DFT results

Q: What does LDA give for the (001) surface of diamond-cubic Ge (Fd-3m) (7.1 Å film, hydrogen-capped)?
A: The valence band maximum below the vacuum level is 4.7 eV.